The reaction Ta-O + H2 → Ta-H + H-O of one molecule with one Ta-O bond in glassy Ta2O5 (mean of representative bonds, n = 3) was studied in PBE0-D3(BJ) on r²SCAN+rVV10 geometries (remark: barely checked against measurements; a learned potential made the glass; probably about 0.2 eV too low, to judge by coupled cluster on molecules; the search is unsure in glasses with a metal; reducing the cations instead may be far more favourable; at some sites the attacked bond doesn't fully break; the search may have missed a lower form; at some sites a higher saddle may lie on the way), where its transition-state energy (relative to the free gas and the empty glass) equals 1.80 eV.
Within HSE06-D3(BJ)//r²SCAN+rVV10, the reaction Mo(CO)6 → Mo(CO)5* + CO at a full inhibitor layer of acetylacetone (enol) (bound by Hacac + NH2* → C5H7O2* + NH3; 3.4 per nm²), less one molecule per cell, on a-Si3N4 with 4.3 NH2/nm² and 4.3 NH/nm² (simulation cell cross-section 1.16 nm²) (remark: not checked against measurements; from a constrained structure, not a true saddle; its edge-sharing tetrahedra may be unusually reactive; one patch of a glass that a learned potential made; the slab has a lower form) is found to have a transition-state energy (relative to the separated reactants) of 1.48 eV, an activation barrier (from the adsorbed state) of 2.10 eV and a shift of the transition-state energy by the inhibitor (inhibited less uninhibited surface, each at its best site) of 0.99 eV.
The reaction [C6H5N]H* + WF6 → [C6H5N]WF5* + HF at a full inhibitor layer of aniline (bound by aniline → C6H6N* + ½ H2; 4.5 per nm²), less one molecule per cell, on TiN(100) (clean surface) (simulation cell cross-section 1.78 nm²) was studied in optB88-vdW//r²SCAN+rVV10 (remark: not checked against measurements; the top may be a constrained point on the way into the layer), where its transition-state energy (relative to the separated reactants) equals -0.41 eV.
The reaction SiH2(g) + Cl* → SiH2Cl* (insertion in a surface bond) at a surface Ge atom next to Si on (2×1) phase of Cl-covered Si(001) (periodic surface cell, 2.36 nm²) was studied in r²SCAN+rVV10 (remark: not checked against measurements; a higher saddle may lie on the way; a lower path may exist; a structure isn't fully relaxed), where its transition-state energy (relative to the separated reactants) equals -0.79 eV.
Within rev-vdW-DF2//r²SCAN+rVV10, the reaction Ru(C6H6)(chd) → Ru(chd)* + C6H6* (Ru(C6H6)(chd) = (benzene)(1,3-cyclohexadiene)ruthenium) on clean (0001) facet of Co (simulation cell cross-section 0.84 nm²) (remark: r2SCAN+rVV10 missed its lab check on barriers; a higher saddle may lie on the way; crowded by its periodic images; the saddle may be that of another motion) is found to have a transition-state energy (relative to the separated reactants) of -1.37 eV.
Within optB88-vdW//r²SCAN+rVV10, the reaction O-H* + RuO4 → O-RuO3(OH)* at a full inhibitor layer of benzotriazole (bound by benzotriazole + OH* → C6H4N3* + H2O; 2.1 per nm²) on a-SiO2 slab with 4.1 surface OH per nm² (simulation cell cross-section 1.45 nm²) (remark: not checked against measurements; one patch of a glass that a learned potential made; the slab has a lower form) is found to have a transition-state energy (relative to the separated reactants) of 0.81 eV, an activation barrier (from the adsorbed state) of 1.54 eV, a shift of the transition-state energy by the inhibitor (inhibited less uninhibited surface, each at its best site) of 0.28 eV and a reaction energy (from the separated reactants to the adsorbed products) of 0.59 eV.
The etch step (*Ge)2(*SiCl)SiCl + Cl(g) → (*Ge)2SiCl2 + *SiCl• (Cl• breaking the Si-Si dimer bond; Ge in place of two of the site's Si neighbours) on Cl-terminated Si(100)-(2×1), one Cl per dimer atom (1.18 nm^2 surface supercell) was studied in RPBE//r²SCAN+rVV10 (remark: r2SCAN+rVV10 missed its lab check on barriers; its electronic state is in doubt; other bonds change too; semilocal DFT tends to lower or remove radicals' barriers; the etchant has already bound at the start; the path was followed in a higher electronic state; the saddle may be that of another motion; without the halogen atom's spin-orbit coupling), where its transition-state energy (relative to the separated reactants) equals -0.54 eV.
Within rev-vdW-DF2//r²SCAN+rVV10, the reaction Hf(NEtMe)4 → Hf(NEtMe)3* + NEtMe* (Hf(NEtMe)4 = tetrakis(ethylmethylamido)hafnium) at a full inhibitor layer of 3-hexyne (bound by hexyne → C6H9* + ½ H2; 3.4 per nm²) on clean (110) facet of W (simulation cell cross-section 1.48 nm²) (remark: not checked against measurements; from a constrained structure, not a true saddle) is found to have a transition-state energy (relative to the separated reactants) of 5.06 eV, an activation barrier (from the adsorbed state) of 5.78 eV and a shift of the transition-state energy by the inhibitor (inhibited less uninhibited surface, each at its best site) of 7.76 eV.
The reaction SiH2(g) → SiH2* (addition to dangling bonds; the Si atom bridges the two sites) at two neighbouring atoms of a step's edge (bare Si and bare Si) on otherwise H-passivated 4H-SiC(000-1) surface with bilayer-high steps (periodic surface cell, 2.62 nm²) was studied in r²SCAN+rVV10 (remark: this method missed its lab check on barriers; a spin crossing wasn't calculated; a structure isn't fully relaxed; its electronic state is in doubt; the saddle may be that of another motion), where its transition-state energy (relative to the separated reactants) equals -2.75 eV.
Within r²SCAN+rVV10, the reaction RuCp2 → C10H9Ru* + H* (by C-H scission; RuCp2 = bis(cyclopentadienyl)ruthenium) at a full inhibitor layer of acetylacetone (enol) (bound by Hacac → C5H7O2* + ½ H2; 2.5 per nm²), less one molecule per cell, on clean (0001) facet of Ru (simulation cell cross-section 1.57 nm²) (remark: not checked against measurements) is found to have a transition-state energy (relative to the separated reactants) of -0.48 eV, an activation barrier (from the adsorbed state) of 0.39 eV, a shift of the transition-state energy by the inhibitor (inhibited less uninhibited surface, each at its best site) of 1.60 eV and a reaction energy (from the separated reactants to the adsorbed products) of -0.84 eV.
Within rev-vdW-DF2 on r²SCAN+rVV10 geometries, the reaction Si-OH + HF → Si-F + H2O of one molecule with one Si-OH bond in amorphous SiO2 with one OH group to six Si (modelled as Si36O75H6) (at one 1.61 Å bond picked as typical, with the attacked Si bonded to 4 O, and the leaving O to 1 H and 1 Si at an angle of 127° to the bond) (remark: barely checked against measurements; the glass is a bond-switching model; probably about 0.2 eV too low, to judge by coupled cluster on molecules; the highest of 2 saddles) is found to have a transition-state energy (relative to the free gas and the empty glass) of 0.62 eV and an activation barrier (from the molecule's lowest state beside the bond) of 1.09 eV.
Within r²SCAN+rVV10, the reaction O-H* + MoCl5 → O-MoCl4* + HCl at a full inhibitor layer of (dimethylamino)trimethylsilane (bound by SiMe3(NMe2) + H* → SiC3H9* + C2H7N; 2.7 per nm²), less one molecule per cell, on W native oxide, modeled as a-WO3 with 4.1 OH/nm² (simulation cell cross-section 1.46 nm²) (remark: not checked against measurements; from a constrained structure, not a true saddle; may be too low, as electrons probably enter the slab's coarsely sampled conduction band; one patch of a glass that a learned potential made) is found to have a transition-state energy (relative to the separated reactants) of 0.60 eV, an activation barrier (from the adsorbed state) of 1.49 eV and a shift of the transition-state energy by the inhibitor (inhibited less uninhibited surface, each at its best site) of 0.80 eV.